- the gas-phase dissociative ionization e⁻ + InCl(NH2)2 → InCl(NH2) + NH2⁺ + 2 e⁻: B2GP-PLYP-D3(BJ)//ωB97X-D3(BJ) (remark: not checked against measurements) thermodynamic energy threshold E_thr at 0 K 14.03 eV
- clean Ru(0001) surface, reaction MoCl5 → MoCl4* + Cl* at a full inhibitor layer of pyridine (bound by pyridine → pyridine*; 2.5 per nm²), 1.57 nm² of surface per supercell: optB88-vdW//r2SCAN+rVV10 (remark: not checked against measurements; includes a rearrangement of the surface; the inhibitors move aside, over an unknown barrier) TS energy relative to separated reactants -3.82 eV, TS energy on the inhibited surface relative to that on the uninhibited surface, each at its best site 1.13 eV, reaction energy to the adsorbed products, relative to the separated reactants -4.13 eV
- low quartz (silica), H_{i}–Mg_{Si}, charge -1, C1 symmetry, local vibrational mode: the highest of 3, mainly a stretch of O-H: DFT (r2SCAN) H→D isotope shift of the defect's harmonic vibrational frequency -946.9 1/cm, harmonic frequency ratio r = ω(H)/ω(D) for deuterium substitution of the defect's hydrogen 1.374, ¹⁶O → ¹⁸O isotope shift of the harmonic frequency for an O atom 0.98 Å from the defect H atom -11.2 1/cm
- silicon (100) surface in the 2×1 reconstruction with one fluorine atom bonded to each dimer atom, surface Si atom (bonded to F and 2 Si, and to O of the adsorbate; 1.4 Å below the adsorbate-free surface's top heavy atom; one of 2 alike) beside reacted N2O (split into N2 (with no bond to the surface) and O (on Si)), areal coverage of 0.85 per square nanometer: PBEsol ΔSCF on r2SCAN+rVV10 geometries (remark: other products may be lower) Si 2p3/2 XPS binding energy referred to the vacuum level of the surface before adsorption and calibrated to a single measured peak 107.40 eV, silicon 2p3/2 core-electron binding energy shift (ΔCEBE) from the same level in the substrate 1.76 eV